Computed values

Calculations on the reaction HfCp2Cl2 → C10H9Cl2Hf* + H* (by C-H scission; HfCp2Cl2 = dichlorobis(cyclopentadienyl)hafnium) at a full inhibitor layer of aniline (bound by aniline → C6H6N* + ½ H2; 2.0 per nm²) on bare tungsten(110) (1.48 nm² cell) with r2SCAN+rVV10 (remark: not checked against measurements) yield a ΔE‡ relative to the separated reactants of -0.48 eV, an activation energy from the adsorbed state of 0.56 eV, a shift of the transition-state energy by the inhibitor, inhibited less uninhibited surface, each at its best site of 1.85 eV and a reaction energy with the products still adsorbed, referenced to the separated reactants of -1.45 eV.

Calculations on the reaction [C2H5O]* + Hf(NMe2)4 → NMe2* + [C2H5O]Hf(NMe2)3 (Hf(NMe2)4 = tetrakis(dimethylamido)hafnium) at a full inhibitor layer of ethanol (bound by EtOH → C2H5O* + ½ H2; 4.7 per nm²), less one molecule per cell, on bare copper(111) (1.48 nm² cell) with rev-vdW-DF2//r2SCAN+rVV10 (remark: not checked against measurements; from a constrained structure, not a true saddle; the top may be a constrained point on the way into the layer) yield a ΔE‡ relative to the separated reactants of -0.05 eV and an activation energy from the adsorbed state of 0.53 eV.

Calculations on the reaction AlEt3 → AlEt2* + Et* (AlEt3 = triethylaluminium) at a full inhibitor layer of aniline (bound by aniline → C6H6N* + ½ H2; 2.6 per nm²) on bare molybdenum(110) (1.54 nm² cell) with r2SCAN+rVV10 (remark: not checked against measurements; from a constrained structure, not a true saddle; the inhibitors move aside, over an unknown barrier; the true top may be higher) yield a ΔE‡ relative to the separated reactants of 1.78 eV, an activation energy from the adsorbed state of 2.91 eV and a shift of the transition-state energy by the inhibitor, inhibited less uninhibited surface, each at its best site of 4.28 eV.

With rev-vdW-DF2//r2SCAN+rVV10, we obtain for the reaction O-H* + Hf(NMe2)4 → O-Hf(NMe2)3* + HNMe2 (Hf(NMe2)4 = tetrakis(dimethylamido)hafnium) at a full inhibitor layer of (dimethylamino)trimethylsilane (bound by SiMe3(NMe2) + H* → SiC3H9* + C2H7N; 3.0 per nm²) on hydroxylated m-ZrO2(-111) surface (4.5 bridging OH/nm²) (1.33 nm² cell) (remark: not checked against measurements; from a constrained structure, not a true saddle) a ΔE‡ relative to the separated reactants of 3.48 eV, an activation energy from the adsorbed state of 4.10 eV and a shift of the transition-state energy by the inhibitor, inhibited less uninhibited surface, each at its best site of 5.36 eV.